{"compound": "triclinic W2HfMoSe8", "space_group": "P1, No. 1", "method": "DFT-r2SCAN", "remark": "doubtful: it includes the strain energy of another functional's geometry", "formation energy [eV per atom]": -0.7}
{"compound": "lautite (CuAsS)", "space_group": "Pnma", "method": "PW91", "N(E) within ~0.4 eV of E_F [states/eV per atom]": 0.104}
{"compound": "SnSi3", "space_group": "R3m", "system": "(11-20) surface, 6.0 Å film, hydrogen-capped", "method": "DFT-PBEsol", "nucleus-to-nucleus film thickness excluding hydrogen atoms [Å]": 4.221, "shortest distance between non-H atoms [Å]": 2.347}
{"compound": "monoclinic PdTaNbS6", "space_group": "Cm, No. 8", "system": "2D sheet, 2 layers", "method": "PBE+D3(BJ)", "E_vac − E_F [eV]": 5.5}
{"compound": "monoclinic PtPdTe4", "space_group": "P21/c, No. 14", "method": "SevenNet-l3i5 (machine-learned potential)", "formation energy [eV per atom]": -0.3}
{"compound": "rhombohedral NaLiNb2O6", "space_group": "R3, No. 146", "system": "Mg_Na center, 1 in 4", "method": "DFT-PBE", "theoretical largest energy gap near the Fermi level [eV]": 2.898, "theoretical HOMO-LUMO gap [eV]": 0.000}
{"compound": "monoclinic Ta3CN2", "space_group": "Cm, No. 8", "system": "P_N center (site 1 of 2), 1 in 12", "method": "DFT-PBE", "N(E) within ~0.4 eV of E_F [states/eV per atom]": 0.419}
{"compound": "rhombohedral tungsten disulfide", "system": "2D sheet, 1 layer", "method": "HSE06@PBE", "electron affinity [eV]": 3.4}
{"compound": "tetragonal Sr2CuO4(001) surface", "space_group": "I4/mmm, No. 139", "system": "6.0 Å film", "method": "MACE-MPA-0 (machine-learned potential)", "specific surface energy [J/m^2]": 0.5}
{"compound": "zinc-blende gallium nitride(110) surface", "space_group": "F-43m, No. 216", "system": "11.3 Å film", "method": "DFT-PBE", "avg. NN distance r_NN [Å]": 1.933, "slab thickness d between the centres of the outermost atoms [Å]": 9.717, "shortest interatomic distance [Å]": 1.862}
{"compound": "hexagonal LiCdSn(11-20) surface", "space_group": "P63/mmc, No. 194", "system": "7.2 Å film", "method": "DFT-PBEsol", "avg. NN distance r_NN [Å]": 2.909, "slab thickness d between the centres of the outermost atoms [Å]": 5.292, "shortest interatomic distance [Å]": 2.847}
{"compound": "monoclinic Sb4S3Te3", "space_group": "Cm, No. 8", "system": "2D sheet, 2 layers", "method": "HSE06@PBE", "remark": "doubtful", "ionization energy [eV]": 5.0}
{"compound": "tetragonal Na4OBr2(001) surface", "space_group": "I4/mmm, No. 139", "system": "7.3 Å film", "method": "DFT (LDA)", "avg. NN distance r_NN [Å]": 2.459, "slab thickness d between the centres of the outermost atoms [Å]": 4.467, "shortest interatomic distance [Å]": 2.197}
{"compound": "orthorhombic TiMo2Si6", "space_group": "C222, No. 21", "method": "DFT-PBE", "remark": "doubtful: it includes the strain energy of another functional's geometry", "formation energy [eV per atom]": -0.5}
{"compound": "orthorhombic AuPb2Sn2(100) surface", "space_group": "Aea2, No. 41", "system": "13.9 Å film", "method": "PET-MAD-S 1.6 (machine-learned potential)", "specific surface energy [J/m^2]": 0.4}
{"compound": "orthorhombic Sn2SiGeO8", "space_group": "Immm, No. 71", "method": "DFT (LDA)", "effective mass of electrons [m0]": 0.24}
{"compound": "tetragonal AuI (gold(I) iodide)", "space_group": "P42/ncm, No. 138", "system": "2D sheet, 1 layer", "method": "PBE+D3(BJ)", "avg. NN distance r_NN [Å]": 2.668, "thickness t measured between outermost atomic centres [Å]": 4.457, "unit-cell parameter a [Å]": 5.870, "length of lattice vector b [Å]": 6.131}
{"compound": "α′-Ag3In", "space_group": "Pm-3m", "method": "DFT-r2SCAN", "N(E) within ~0.2 eV of E_F [states/eV per atom]": 0.273, "average Fermi velocity [10⁵ m/s]": 13.20}
{"compound": "trigonal C7Si", "space_group": "P3m1, No. 156", "method": "Tersoff (force field)", "remark": "doubtful: it relaxed to a cell whose proportions differ from the given one's by over 8%", "atomic volume [Å³ per atom]": 7}
{"compound": "orthorhombic Cu2WS2Se2", "space_group": "Cmm2, No. 35", "system": "2D sheet, 1 layer", "method": "PBE+D3(BJ)", "avg. NN distance r_NN [Å]": 2.299, "thickness t measured between outermost atomic centres [Å]": 2.741, "unit-cell parameter a [Å]": 7.595, "length of lattice vector b [Å]": 7.862}
{"compound": "SrGa2Al2", "space_group": "C2/m", "method": "PET-OMat-S (machine-learned potential)", "formation energy [eV per atom]": -0.3}
{"compound": "zinc-blende GaP", "space_group": "F-43m", "system": "(110) surface, 7.7 Å film", "method": "DFT-PBE", "specific surface energy [J/m^2]": 0.7, "experiment": "surface energy = 0.94 J/m² ((110) face, fracture energy, fracture experiments)"}
{"compound": "Fe4SeTe3", "space_group": "Amm2", "method": "PBE+D3(BJ)", "formation energy [eV per atom]": -0.1}
{"compound": "Re2B", "space_group": "I4/mcm", "system": "(101) surface, 3.5 Å film", "method": "PET-OMAD-S (machine-learned potential)", "specific surface energy [J/m^2]": 3.4}